First-principles data

* Pt2Pd3Cu (space group P4/mmm): r2SCAN+rVV10 density of states N(E) averaged over approximately EF ± 0.4 eV 1.270 states/eV per atom
* A15 AuV3, substitutional lutetium impurity at the gold site, with 12.5% lutetium: r2SCAN-L density of states N(E) averaged over approximately EF ± 0.4 eV 1.360 states/eV per atom
* D03 Fe3Ga (space group Fm-3m), Ge substituting for Fe (next to 8 Fe), 4.17% Ge: GGA-PBEsol density of states N(E) averaged over approximately EF ± 0.4 eV 1.017 states/eV per atom, electron spin polarization in an energy window around EF -27.53 %, cell spin magnetic moment 42.59 μB, highest spin moment of any atom 2.476 μB
* HfZrS3Te (space group P-3m1), Br substituting for S (site 3 of 3), 1 in 18: optB88-vdW density of states N(E) averaged over approximately EF ± 0.4 eV 0.282 states/eV per atom
* δ-AuSn (space group P63/mmc), Ni substituting for Au, 1 in 16: WC (remark: doubtful) density of states N(E) averaged over approximately EF ± 0.4 eV 0.336 states/eV per atom
* CoPt2Rh5V4 (space group C2/m): optPBE-vdW density of states N(E) averaged over approximately EF ± 0.4 eV 1.060 states/eV per atom, V2Rh3Pt–V2Co3Pt mixing energy (Cmmm endmembers as reference) 4.740 meV/atom
* Mg4Pd6SnPb (space group C2/m): GGA-PBEsol density of states N(E) averaged over approximately EF ± 0.4 eV 0.368 states/eV per atom, VRH shear modulus G 34.32 GPa, Hill Young's modulus EH 93.61 GPa, Mg2Pd3Sn–Mg2Pd3Pb mixing energy (P-3m1 endmembers as reference) -0.448 meV/atom, Poisson's ratio (Voigt–Reuss–Hill average) 0.364, polycrystalline longitudinal elastic wave velocity vl 4.240 km s⁻¹
* Ge3Pd4Pt2 (space group Amm2): GGA-PBEsol density of states N(E) averaged over approximately EF ± 0.4 eV 0.229 states/eV per atom, VRH shear modulus G 49.21 GPa, Hill Young's modulus EH 136.0 GPa, maximum zone-centre vibrational frequency of the computational cell 247.5 cm^-1, Poisson's ratio (Voigt–Reuss–Hill average) 0.382, polycrystalline longitudinal elastic wave velocity vl 4.497 km s⁻¹
* ordered BaIn2.5Al1.5 (space group C222), substitutional tin impurity at the aluminum site (5-fold site), substituted fraction x = 1/9: r²SCAN density of states N(E) averaged over approximately EF ± 0.4 eV 0.280 states/eV per atom
* BaCu2Sb2 (space group P4/nmm): r2SCAN+SOC density of states N(E) averaged over approximately EF ± 0.4 eV 0.304 states/eV per atom
* CCoFeMnSc (space group Pmmm): SCAN+rVV10 density of states N(E) averaged over approximately EF ± 0.4 eV 0.547 states/eV per atom, electron spin polarization in an energy window around EF -33.00 %, highest spin moment of any atom 2.176 μB
* As2P3SbSc6 (space group C2/m), neutral vacancy on the scandium sublattice (next to 2 As, 3 P and 1 Sb), 36-site supercell: r²SCAN density of states N(E) averaged over approximately EF ± 0.4 eV 0.245 states/eV per atom
* Mo2Te8TiW (space group P-6m2), neutral tungsten antisite on the molybdenum site, 48-site supercell: r2SCAN+rVV10 density of states N(E) averaged over approximately EF ± 0.4 eV 0.239 states/eV per atom
* Rh3W (space group P6_3/mmc), substitutional iridium impurity at the rhodium site, substituted fraction x = 1/18: r²SCAN (remark: doubtful: the average over energy may be far from the value at the Fermi level itself, and can even change the other way) density of states N(E) averaged over approximately EF ± 0.4 eV 0.679 states/eV per atom
* ordered Ba0.25Sr0.75AuSn (space group C2/m): r²SCAN density of states N(E) averaged over approximately EF ± 0.4 eV 0.522 states/eV per atom
* GaHfRh2 (space group P4/mmm), substitutional gold impurity at the rhodium site, substituted fraction x = 1/16: vdW-DF3-opt1 density of states N(E) averaged over approximately EF ± 0.4 eV 0.550 states/eV per atom
* CrMnV4 (space group P4/mmm), neutral chromium antisite on the vanadium site (next to 4 Cr, 1 Mn and 9 V), 24-site supercell: HISS density of states N(E) averaged over approximately EF ± 0.4 eV 0.560 states/eV per atom
* 4Hc-tantalum diselenide, substitutional silicon impurity at the selenium site (site 2 of 4), with 3.12% silicon: MGGAC (remark: doubtful: the cells may differ in a second way, such as a distortion that only some of them made, so their differences needn't come from the stated change) density of states N(E) averaged over approximately EF ± 0.4 eV 0.551 states/eV per atom
* Al6As5Se (space group C2/m): HISS density of states N(E) averaged over approximately EF ± 0.4 eV 0.126 states/eV per atom
* AlB2-type zirconium diboride, substitutional lanthanum impurity at the zirconium site, substituted fraction x = 1/8: r²SCAN density of states N(E) averaged over approximately EF ± 0.4 eV 0.120 states/eV per atom
* CoGe4Ni3 (space group Pm), neutral vacancy on the cobalt sublattice, 32-site supercell: r²SCAN density of states N(E) averaged over approximately EF ± 0.4 eV 0.320 states/eV per atom
* Ca2Ir4InGe3 (space group C222), As substituting for Ge (5-fold site), 1 in 9: HSE density of states N(E) averaged over approximately EF ± 0.4 eV 0.283 states/eV per atom
* C4N4TaZr7 (space group Pm): optB88-vdW density of states N(E) averaged over approximately EF ± 0.4 eV 0.319 states/eV per atom
* PPd2 (space group P31m), neutral vacancy on the palladium sublattice (4-fold site), 27-site supercell: AM05 density of states N(E) averaged over approximately EF ± 0.4 eV 0.514 states/eV per atom